Calculated properties

crystal & space group & system & method & remark & result \\
\hline
Si(111)–SiO2 interface & - & Si atom (bonded to 4 O at 1.58 to 1.75 Å; 2.3 Å from the defect's centre; 2.5 Å into the amorphous SiO2 from the interface) at interstitial H (charge +1; 1.2 Å into the amorphous SiO2 from the interface) in a stack & HSE06 ΔSCF & atoms' shifts narrowly missed their lab check; one small model of the interface; a lower structure may be missing; the frozen core made Si's shifts 12% too large in test molecules & core-level Si 2p binding-energy shift (relative to the same atom without the defect) 1.52 eV \\
the aqueous oxidation of the In-P bond of In(OH)2(H2O)-PH2 (a cluster model of InP) by H2O2 & - & 3 further explicit waters, etchant at 1 mol/L, multistep oxidation & ωB97M-V/C-PCM//B3LYP-D4 & this method missed its lab check; the change with temperature is unreliable; probably too high, as this functional overestimates saddles with a long O-O bond; the metal has fewer neighbors than in many solids, so may react far more easily than its film; the metal may hold too few waters; ωB97M-V's barriers on metals are below measured ones & log10 of the Eyring rate per bond in s⁻¹ (80 °C, 1 mol/L of etchant) -6.8 \\
amorphous 10:1:1 indium-gallium-zinc oxide & - & In atom (with a share of the trapped electrons; neighbours O at 2.12, 2.16, 2.16 and 2.16 Å; nearest metal Ga at 2.81 Å; 5.45 Å from the defect) at interstitial H (charge -1; as a hydroxyl; nearest metals In at 2.6 Å, Ga at 2.7 Å, In at 2.7 Å, In at 2.7 Å and In at 2.8 Å) & r2SCAN meta-GGA & a learned potential made the glass; it may ionize in a larger cell; metals trap two of the electrons, and in HSE06 such forms are almost never as stable as charge +1 & gain of s electrons in the atom's sphere (relative to the same atom without the defect) 0.06 \\
vapor-phase TiF4(NH3) splitting into neutral TiF4 and NH3 fragments & - & - & r²SCAN-D4//ωB97X-D3(BJ) & not checked against measurements & bond dissociation energy at 0 K 0.76 eV \\
gas-phase DEA reaction Ti(O)H2 + e⁻ → TiH2 + O⁻ & - & - & r²SCAN-D4//ωB97X-D3(BJ) & not checked against measurements & thermochemical threshold energy at 0 K 5.71 eV \\
half-Heusler MgCuBi & F-43m & r2SCAN structure & HSE06 hybrid DFT & - & ballistic conductance per area (across the (001) plane) 0.208 ×10¹⁵ S/m²; ballistic conductance per area (across the (110) plane) 0.212 ×10¹⁵ S/m²; ballistic conductance per area (across the (111) plane) 0.216 ×10¹⁵ S/m² \\
wet-etch step in which aqueous HF2⁻ breaks the In-O bond of the In2O3 cluster model In(OH)2(H2O)-OIn(OH)2(H2O) & - & 3 extra explicit H2O, [etchant] = 1 M, incoming ligand coordinates to the metal first & ωB97M-V/SMD//B3LYP-D4 & this method missed its lab check; includes the metal's uptake of water; the metal may hold too few waters; forms with a further bridge, which can be much lower, were left out & Gibbs energy of the reactant complex relative to the separated reactants (25 °C) -25.2 kJ/mol; Gibbs energy of the first transition state relative to the separated reactants (In-F forms, 25 °C) -19.7 kJ/mol; Gibbs energy of the first intermediate relative to the separated reactants (with the bond whole and a new group other than water on the metal, 25 °C) -67.4 kJ/mol; Gibbs energy of the second transition state relative to the separated reactants (In-F forms, 25 °C) -49.0 kJ/mol; Gibbs energy of the second intermediate relative to the separated reactants (with the bond whole and a new group other than water on the metal, 25 °C) -86.7 kJ/mol; Gibbs energy of the third transition state relative to the separated reactants (In-O breaks, 25 °C) -51.8 kJ/mol \\
amorphous 2:3:1 indium-gallium-zinc oxide & - & Ga atom (neighbours O at 1.88, 1.89 and 1.90 Å; nearest metal Ga at 3.02 Å; 2.08 Å from the defect) with the most spin in its sphere at an O vacancy holding two H (charge +1; as H2; the missing O was bonded to 1 In, 2 Ga and 1 Zn; nearest metals Ga at 2.1 Å, Ga at 2.3 Å, In at 2.4 Å, Zn at 2.8 Å and Ga at 3.4 Å) & LAK on r²SCAN geometries & a learned potential made the glass; this form is never the stable one in HSE06 & net s spin on the atom (in its PAW sphere) 0.130 electrons; net p spin on the atom (in its PAW sphere) 0.109 electrons; net d spin on the atom (in its PAW sphere) 0.003 electrons \\
La2O3(0001) (hexagonal, hydroxylated, 10.0 OH/nm²) & - & O atom (in ClMoO2; bonded to Mo, and to La of the surface; accepting an H bond from O) of the adsorbed product of the step O-H* + MoO2Cl2 → O-MoO2Cl* + HCl, θ = 0.83 nm⁻² & r²SCAN ΔSCF on r²SCAN+rVV10 geometries & its lab check passed, but had no case like this; one of several forms of this termination; the surface is metastable, as it has a lower form; the substrate's O line converged slowly; the product may have lower forms; a little less sure, as it converged slowly & core-level O 1s binding-energy shift (relative to the substrate's own line) 2.17 eV; final-state (screening) part of the O 1s shift (relative to the substrate's own line) 0.15 eV \\
Ru impurity at the fcc Cu Σ9[1-10](111)/(-1-15) asymmetric tilt grain boundary & - & solute coverage of one atom per 1.00 nm² & r2SCAN meta-GGA & only its sign was checked against measurements & Rice-Wang change in the work of separation per solute atom (negative if embrittling) (solute at its most stable site on either fracture surface) 0.11 eV; change in the work of separation per area (solute at its most stable site on either fracture surface) 0.02 J/m² \\
gas-phase DEA reaction RhOBr + e⁻ → RhO + Br⁻ & - & - & r²SCAN-D4//ωB97X-D3(BJ) & not checked against measurements & thermochemical threshold energy at 0 K -0.30 eV \\
heavily doped InGaZnO4 (R3m) in which 1.4×10²¹ magnesium atoms per cm³ replace 11.1% of the zinc atoms & - & crystal with separate Ga and Zn layers, neutral dopants in a periodic supercell, undoped r2SCAN lattice parameters, without SOC & r2SCAN meta-GGA & not checked against measurements & dopant scattering potential for electrons (rms matrix element times cell volume, between states 0.73 Å⁻¹ apart and 1.51 eV from the band edge) 16 eV Å³ \\
the gas-phase reaction InCl2(SH) → InCl2 + SH & - & - & PBE0-D3(BJ) & - & In-S distance to the leaving ligand in the reactant 2.355 Å; total Wiberg-Mayer bond order to the leaving ligand 1.05; relaxed force constant of the bond that breaks 203 N/m; Bader charge on the leaving ligand in the reactant -0.37 e; electronic dissociation energy to unrelaxed fragments 297 kJ/mol \\
clean TiN(100) & - & reaction [C4H9O3P]H* + MoO2Cl2 → [C4H9O3P]MoOCl2(OH)* at a full inhibitor layer of butylphosphonic acid (bound by BuPO3H2 → PC4H10O3* + ½ H2; 5.6 per nm²), 1.78 nm² periodic slab model & r²SCAN+rVV10 & not checked against measurements & reaction energy (from the separated reactants to the adsorbed products) 1.73 eV \\
gas-phase DI process e⁻ + Zn(OAc) → Zn + OAc⁺ + 2e⁻ accompanied by isomerization of the fragment ion & - & - & r²SCAN-D4//ωB97X-D3(BJ) & not checked against measurements & thermochemical threshold energy at 0 K 9.99 eV \\
the gas-phase dissociation MoCpH2⁺ (rearranged) → MoH2⁺ (rearranged) + Cp & - & - & ωB97M-V//ωB97X-D3(BJ) & not checked against measurements & dissociation energy at 0 K 3.85 eV \\